formula & symmetry & system & functional & result \\
\hline
InAuNiSn (010) & C2/m, No. 12 & 6.2 Å film & DFT (PBEsol) & work function 4.47 eV \\
Ca5Ge3H & Fmmm, No. 69 & - & HISS & density of states within about 0.4 eV of the Fermi level 0.404 states/eV per atom \\